Computed values

GGA-PBEsol predicts that a neutral Au vacancy defect (next to 8 Al and 3 Au) in CoAu3Al6 in P3m1, no. 156 (40-site supercell, all Δμ = 0 relative to the elemental phases) (remark: doubtful) has a formation enthalpy of 1.30 eV. GGA-PBEsol predicts that the (001) surface of AgCuF3 in Pnma (11.0 Å film) has a mean nearest-neighbour distance of 1.999 Å, a slab thickness d between the centres of the outermost atoms of 10.15 Å and a shortest nearest-neighbor distance of 1.841 Å.